First-principles data

MgCdSSe (space group P3m1), under biaxial strain of -2.4% in the (10-10) plane, other dimensions fixed / GW (G₀W₀@PBE) / theoretical direct band gap: 2.453 eV
CdCl2-type cobalt(II) chloride, uniaxially strained by -1.6% along [11-20] / vdW-DF-C09 / maximum site-projected spin moment: 2.462 μ_B / strain energy: 0.598 meV per atom / uniaxial stress σ (positive in tension): -0.735 GPa [observed: unstrained CoCl2 (rhombohedral, R-3m): ordered moment 3.1 μB (for Co, neutron diffraction)]
CaMgCuS3 (space group P-62m) / GGA-PBE (remark: doubtful) / DOS within ~0.4 eV of EF: 0.508 states/eV per atom
In3GaAlP5 (space group Imm2), applied [100]–[010] shear of +1.8% / r²SCAN / electron effective mass: 0.14 m₀